Calculated properties

We ran hybrid DFT (HSE06) on the neutral point defect V_C in CrNbCN (P4/mmm) (32-atom supercell, elemental reference states) (remark: doubtful: it includes the strain energy of another functional's geometry) and found that its defect formation energy is 0.47 eV.
When the neutral point defect V_As (site 4 of 4) in GaAl6As7 (I-4m2) (28-atom supercell, elemental reference states) is calculated with DFT (PBEsol), the defect formation energy is 3.58 eV.